Simulation summary

Formula	Space group	Case	Method	Remark	Result
bulk crystalline Ga2O3	C2/m	etch reaction 1/2 Ga2O3(s) + 3 Hacnac(g) → Ga(acnac)3(g) + 1.5 H2O(g) (acnac = 4-iminopent-2-en-2-olate)	r2SCAN+rVV10	-	overall reaction energy per atom removed 0.40 eV
a-GaZnO (Ga:Zn = 2:1)	-	O atom (bonded to 1 Ga and 2 Zn; 3.08 Å from the defect) at an O vacancy (charge +2; the missing O was bonded to 2 Ga and 1 Zn; nearest metals Zn at 2.6 Å, Ga at 2.9 Å, Ga at 3.0 Å, Ga at 3.1 Å and Ga at 3.2 Å)	HSE06 on r2SCAN geometries	such values missed their lab check; a learned potential made the glass; the sign means little, as η is near 1	¹⁷O QCC (C_Q) 4.91 MHz
clean (110) surface of molybdenum	-	tetrakis(ethylmethylamido)hafnium adsorbed, surface cell area 1.12 nm²	rev-vdW-DF2//r2SCAN+rVV10	this method missed its lab check on desorption; crowded by its periodic images	adsorption energy of the intact molecule, negative when bound -3.18 eV
bixbyite In2O3	Ia-3, No. 206	point defect Sc_In, charge state 0, at the In site coordinated by 6 O at 2.13–2.23 Å	r²SCAN	such values missed their lab check	initial-state O 1s core-level binding energy shift relative to the pristine crystal, averaged over 2 atoms at 2.1 Å from the defect center (lower value of 2 inequivalent site types at that distance) -0.20 eV; initial-state O 1s core-level binding energy shift relative to the pristine crystal, averaged over 2 atoms at 2.1 Å from the defect center (higher value of 2 inequivalent site types at that distance) -0.14 eV; initial-state chemical shift of the O 1s binding energy with respect to the defect-free host, averaged over 2 atoms located 2.2 Å from the center of the defect -0.20 eV; initial-state chemical shift of the O 1s binding energy with respect to the defect-free host, averaged over 2 atoms located 3.8 Å from the center of the defect 0.01 eV; initial-state chemical shift of the O 1s binding energy with respect to the defect-free host, averaged over 2 atoms located 4.3 Å from the center of the defect 0.02 eV
dissociative attachment process e + SbH2F → H⁻ + SbHF in the gas phase	-	-	r2SCAN-D4//ωB97X-D3(BJ)	not checked against measurements	minimum energy thermochemically required for the reaction at 0 K 1.99 eV
gaseous ZrHCl2	-	name: dichlorohydridozirconium	CCSD(T)//ωB97X-D3(BJ)	not checked against measurements; a ground state's spin is unsure	adiabatic electron affinity 1.28 eV; E(neutral) − E(anion) at the anion's equilibrium geometry 1.45 eV
a-InZnO (In:Zn = 1:2)	-	Zn atom (neighbours O at 1.94, 2.00 and 2.03 Å; H at 1.61 Å; nearest metal Zn at 2.71 Å; 1.61 Å from the defect) at an O vacancy holding one H (charge +1; as H on metal; the missing O was bonded to 1 In and 3 Zn; nearest metals Zn at 1.6 Å, Zn at 2.3 Å, In at 2.3 Å, Zn at 2.9 Å and Zn at 3.6 Å)	LAK on r2SCAN geometries	such values missed their lab check; a learned potential made the glass; includes a lasting rearrangement of the glass	⁶⁷Zn C_Q 19.4 MHz; EFG asymmetry parameter η 0.73
wurtzite AlN	P6_3mc, No. 186	point defect Pt_Al, neutral defect with 3 unpaired electrons	r2SCAN + T-matrix	not checked against measurements; leaves out scattering by the defect's spin or reorientation	resonance frequency for phonon scattering 2.3 THz
InGaZnO4 (amorphous, low density, 5.53 g/cm³)	-	O atom (bonded to 3 In; 3.34 Å from the defect) at interstitial H (charge -1; as a hydroxyl; nearest metals Ga at 2.3 Å, Zn at 2.6 Å, In at 2.8 Å, In at 2.8 Å and Zn at 2.9 Å)	r²SCAN	such values missed their lab check; a learned potential made the glass; it may ionize in a larger cell; metals trap two of the electrons, and in HSE06 such forms are almost never as stable as charge +1; includes a lasting rearrangement of the glass	¹⁷O QCC (C_Q) 3.95 MHz; EFG asymmetry parameter η 0.69
MoP	P-6m2, No. 187	free-standing 2.39 nm thick (0001) film, 15-layer slab, Mo-terminated on both sides	PBEsol on rescaled r2SCAN geometries	this method missed its lab check on elements' work functions	work function Φ 4.17 eV
reaction Ru(CO)4(g) + 2 [Al(CH3)2Cl]2(g) → RuAl2(s) + 2 Al(CH3)Cl2(g) + 4 CO(g) + 6 CH3(g)	-	-	rev-vdW-DF2	this method missed its lab check, putting depositions too far uphill	electronic energy change of the reaction, ΔE 13.60 eV; Gibbs reaction energy at 200 °C, all gases at 1 bar each 6.67 eV; Gibbs reaction energy at 300 °C, all gases at 1 bar each 5.40 eV; Gibbs reaction energy at 400 °C, all gases at 1 bar each 4.15 eV
amorphous In-Ga-Zn oxide (In:Ga:Zn = 2:2:1)	-	O atom (bonded to 2 In and 1 Zn; 3.21 Å from the defect) at interstitial H (charge +1; as a hydroxyl; nearest metals Zn at 2.5 Å, Zn at 2.7 Å, Ga at 2.8 Å, In at 2.8 Å and In at 2.9 Å)	HSE06 on r2SCAN geometries	such values missed their lab check; a learned potential made the glass	¹⁷O QCC (C_Q) 5.89 MHz